- O7S3Si2Tb4 [I41/amd, No. 141]: r2SCAN shifted to the HSE06 gap (remark: 4f levels left out) direct absorption edge (α = 1 μm⁻¹) 3.93 eV, calculated onset–gap separation (E_onset − E_gap) 0.33 eV, direct absorption edge (α = 10 μm⁻¹) 4.41 eV, direct contribution to the absorption coefficient at 589 nm 0.00 per μm, ideal PCE at 0.5 μm absorber thickness (direct transitions only) 0.1 %